* w-AlN(0001) capacitor (Pt(111) electrodes, shorted, V = 0), 8 cation planes thick, fcc Pt strained to fit the film, abrupt single-domain model, with 1/3 H added for each outermost cation at its top interface, at the bottom electrode: LDA on r²SCAN+rVV10 geometries (remark: the same calculation in r2SCAN+rVV10 missed its lab check; an electrode reconstructed; includes any change in the interface's bonding) change in the electron barrier on polarization switching (pointing away from the electrode minus toward it) 0.05 eV
* tetragonal (P4mm) PbZr₀.₅Ti₀.₅O₃(001) sandwiched between short-circuited Ag(001) electrodes, 16 cation planes thick, ending in (Zr,Ti)O2 below and PbO above, ordered alloy, fcc Ag strained to fit the film, single domain, at the top electrode: LDA on r²SCAN+rVV10 geometries (remark: the same calculation in r2SCAN+rVV10 missed its lab check; sensitive to the k-mesh; an interface reacted; a band edge may be pinned at the Fermi level; includes any change in the interface's bonding) change in the electron barrier on polarization switching (pointing away from the electrode minus toward it) 0.33 eV
* ferroelectric Pca2_1 HfO₂(001) film sandwiched between Hf(0001) electrodes under short-circuit conditions, monodomain layer 8 cation planes thick, abrupt junctions, hcp Hf strained to be commensurate with it, P taken as the difference from cubic fluorite: LDA on r²SCAN+rVV10 geometries (remark: the same calculation in r2SCAN+rVV10 missed its lab check; the electrode is strained by up to 5.6%; includes any change in the interface's bonding) change in the electron barrier on polarization switching (pointing away from the electrode minus toward it) -0.60 eV
* short-circuited TiN(111)/Al₀.₆₇Sc₀.₃₃N(0001)/TiN(111) capacitor with a wurtzite film and Ti-terminated electrodes, 8 cation planes thick, ordered alloy with zigzag chains of the rarer cation, rock-salt TiN strained to fit the film, abrupt single-domain model, with 1 N removed and 1 O added for each outermost cation at its top interface, at the bottom electrode: LDA on r²SCAN+rVV10 geometries (remark: the same calculation in r2SCAN+rVV10 missed its lab check; the electrode is strained by up to 5.6%; a band edge is near the Fermi level in r2SCAN+rVV10, so carriers may spill into the film; includes any change in the interface's bonding) change in the electron barrier on polarization switching (pointing away from the electrode minus toward it) -1.12 eV
* a shorted capacitor of polar (Pca21) HfO2 (001) between C-ended TaC(111) electrodes, 8 cation planes thick, rock-salt TaC strained to fit the film, single domain, polarization counted from cubic fluorite: LDA on r²SCAN+rVV10 geometries (remark: the same calculation in r2SCAN+rVV10 missed its lab check; an electrode reconstructed; an interface reacted; includes any change in the interface's bonding) change in the electron barrier on polarization switching (pointing away from the electrode minus toward it) -0.83 eV
* short-circuited TiN(111)/HfO₂(001)/TiN(111) capacitor with a polar Pca2_1 film and Ti-terminated electrodes, 8 cation planes thick, rock-salt TiN strained to fit the film, abrupt single-domain model, polarization counted from cubic fluorite, with 1/2 O added and 1/2 H added for each outermost cation at its top interface, at the bottom electrode: r²SCAN+rVV10 (remark: this method missed its lab check; includes any change in the interface's bonding) change in the electron barrier on polarization switching (pointing away from the electrode minus toward it) -0.15 eV, effective screening length -0.012 Å
* tetragonal (P4mm) PbZr₀.₅Ti₀.₅O₃(001) sandwiched between short-circuited Ir(001) electrodes, 16 cation planes thick, ending in (Zr,Ti)O2 below and PbO above, ordered alloy, fcc Ir strained to fit the film, abrupt single-domain model, at the top electrode: PBEsol on r²SCAN+rVV10 geometries (remark: the same calculation in r2SCAN+rVV10 missed its lab check; a band edge is near the Fermi level in r2SCAN+rVV10, so carriers may spill into the film; includes any change in the interface's bonding) change in the electron barrier on polarization switching (pointing away from the electrode minus toward it) 0.07 eV
* a shorted capacitor of polar (Pca21) ZrO2 (001) between Al(111) electrodes, 8 cation planes thick, fcc Al strained to fit the film, abrupt single-domain model, polarization counted from cubic fluorite: LDA on r²SCAN+rVV10 geometries (remark: the same calculation in r2SCAN+rVV10 missed its lab check; the electrode is strained by up to 6.5%; includes any change in the interface's bonding) change in the electron barrier on polarization switching (pointing away from the electrode minus toward it) -0.25 eV